## ScY2P (R-3m)
r2SCAN results
in-plane ρλ product: 15.47 10⁻¹⁶ Ω m²
c-axis resistivity–mean free path product: 16.87 10⁻¹⁶ Ω m²

## Ta2WNb2 (I4mm, #107)
PBEsol results
in-plane ρλ product: 4.601 10⁻¹⁶ Ω m²
c-axis resistivity–mean free path product: 6.453 10⁻¹⁶ Ω m²
Hill-averaged Poisson ratio: 0.388
longitudinal wave velocity of the polycrystalline aggregate: 4.481 km s⁻¹
transverse elastic wave velocity in the polycrystal: 1.916 km s⁻¹
elastic Debye temperature θD: 250.1 K

## ZrTi2B2 (I4/mmm, #139)
PBEsol results
in-plane ρλ product: 8.221 10⁻¹⁶ Ω m²
c-axis resistivity–mean free path product: 8.354 10⁻¹⁶ Ω m²
Hill-averaged Poisson ratio: 0.267
longitudinal wave velocity of the polycrystalline aggregate: 7.409 km s⁻¹
transverse elastic wave velocity in the polycrystal: 4.176 km s⁻¹
elastic Debye temperature θD: 595.7 K

## Zr2Al (I4/mmm, #139), using the Ti2Al cell parameters
PBEsol results
in-plane ρλ product: 7.378 10⁻¹⁶ Ω m²
c-axis resistivity–mean free path product: 15.06 10⁻¹⁶ Ω m²

## NbAl (P63/mmc)
PBEsol results
in-plane ρλ product: 8.206 10⁻¹⁶ Ω m²
c-axis resistivity–mean free path product: 17.79 10⁻¹⁶ Ω m²

## Rh2CuAl3 (P3m1, #156)
PBEsol results
in-plane ρλ product: 9.269 10⁻¹⁶ Ω m²
Hill-averaged Poisson ratio: 0.282
longitudinal wave velocity of the polycrystalline aggregate: 6.008 km s⁻¹
transverse elastic wave velocity in the polycrystal: 3.311 km s⁻¹
elastic Debye temperature θD: 456.7 K

## PtPd (I41/amd)
r2SCAN results
in-plane ρλ product: 4.686 10⁻¹⁶ Ω m²
c-axis resistivity–mean free path product: 5.621 10⁻¹⁶ Ω m²
energy relative to the CuPt-type phase: 17.95 meV per atom

## Mo (Im-3m), -0.8% biaxial strain in the (111) plane
LDA results
in-plane ρλ product: 5.550 10⁻¹⁶ Ω m²
c-axis resistivity–mean free path product: 5.630 10⁻¹⁶ Ω m²
total energy per atom referenced to zero strain: 2.582 meV per atom
mean biaxial stress (tension positive): -3.339 GPa

## AuPd2Sn (I-4m2, #119)
r2SCAN results
in-plane ρλ product: 11.85 10⁻¹⁶ Ω m²
c-axis resistivity–mean free path product: 9.250 10⁻¹⁶ Ω m²

## BaSrCu (I4mm, #107)
r2SCAN results
in-plane ρλ product: 16.57 10⁻¹⁶ Ω m²
c-axis resistivity–mean free path product: 21.58 10⁻¹⁶ Ω m²

## ScTe (P-6m2, #187)
rev-vdW-DF2 results
in-plane ρλ product: 11.52 10⁻¹⁶ Ω m²
c-axis resistivity–mean free path product: 13.85 10⁻¹⁶ Ω m²

## TiZrIn (I4mm)
PBEsol results
in-plane ρλ product: 11.99 10⁻¹⁶ Ω m²
c-axis resistivity–mean free path product: 55.49 10⁻¹⁶ Ω m²

## Sc3RuCu2 (P4/mmm, #123)
PBEsol results
in-plane ρλ product: 10.43 10⁻¹⁶ Ω m²
c-axis resistivity–mean free path product: 8.886 10⁻¹⁶ Ω m²
Hill-averaged Poisson ratio: 0.300
longitudinal wave velocity of the polycrystalline aggregate: 5.438 km s⁻¹
transverse elastic wave velocity in the polycrystal: 2.906 km s⁻¹
elastic Debye temperature θD: 380.8 K

## Hf3RhCu2 (P4/mmm, #123)
PBEsol results
in-plane ρλ product: 8.242 10⁻¹⁶ Ω m²
c-axis resistivity–mean free path product: 10.93 10⁻¹⁶ Ω m²
Hill-averaged Poisson ratio: 0.389

## ZrHf2Mo (P4/mmm), on the lattice of ZrTi2Mo
PBEsol results
in-plane ρλ product: 4.558 10⁻¹⁶ Ω m²
c-axis resistivity–mean free path product: 8.079 10⁻¹⁶ Ω m²

## WIr (I41/amd)
PBEsol results
in-plane ρλ product: 8.163 10⁻¹⁶ Ω m²
c-axis resistivity–mean free path product: 5.684 10⁻¹⁶ Ω m²